Calculations on TaWC₂ (Imm2) with BEEF-vdW yield a theoretical band gap of 0.00 eV.
With PBEsol, we obtain for CoPSe (P2₁/c) (P = 6 GPa) a theoretical band gap of 0.00 eV.